| compound | space group | system | functional | remark | result |
|---|---|---|---|---|---|
| LiRuPb2O6 | P2_1/c, no. 14 | - | DFT (r2SCAN) | - | lattice parameter a 5.457 angstrom; lattice parameter b 5.565 angstrom; unit cell dimension c 9.552 angstrom |
| Fe12AlGa3 | Imm2 | - | DFT (PBEsol) | - | crystal density 8.126 g/cm³; mean distance to the closest neighbouring atom 2.470 angstrom; lattice parameter a 5.098 angstrom; lattice parameter b 8.231 angstrom; unit cell dimension c 8.827 angstrom; mean separation ⟨d⟩ between gallium and its 12 closest neighbors 2.557 angstrom |
| Ca6NbO8 | I4/mmm | neutral C interstitial, 30-atom cell | DFT (r2SCAN) | - | average DOS within approximately ±0.4 eV of the Fermi level 0.002 states/eV per atom |
| Mn2Fe3Al4 | P-3m1, no. 164 | (10-10) surface plane, slab thickness = 3.5 Å | DFT (PBEsol) | - | net spin moment 1.51 μ_B/atom |
| CoNi2Cu2 | P-3m1, no. 164 | (10-10) surface plane, slab thickness = 8.6 Å | r²SCAN+rVV10 | - | work function Φ 4.52 eV |
| cubic antiperovskite Ba3SnN | - | - | DFT (r2SCAN) | - | average DOS within approximately ±0.4 eV of the Fermi level 1.169 states/eV per atom |
| Si6Ge5C | P31m, no. 157 | - | DFT (PBEsol) | - | mean atomic volume 19.0 A^3/atom |
| LaIn2BiSe4 | P2/m, no. 10 | neutral vacancy on the Se sublattice (next to 2 Bi, 3 In and 1 La), 32 atoms per supercell | hybrid DFT (HSE06) | - | calculated largest gap near EF 1.004 eV; calculated electronic gap between occupied and empty levels 1.004 eV |
| Y4ZnAl3 | P4/mmm, no. 123 | (110) surface plane, slab thickness = 7.5 Å | DFT-LDA | - | calculated band-gap energy 0.00 eV |
| Au12Ge | Im-3, no. 204 | (001) surface plane, slab thickness = 11.5 Å | HISS | - | work function Φ 5.01 eV |
| InGaSTe | - | neutral antisite Te on the S sublattice in a sheet, 36 atoms per supercell | SOGGA | doubtful | CBM depth below vacuum 4.27 eV |
| Y2IrRh3Ge4 | C222, no. 21 | Bi substituting for Ge (next to 1 Ge and 4 Rh), 1-in-12 replacement | TM | - | average DOS within approximately ±0.4 eV of the Fermi level 0.471 states/eV per atom |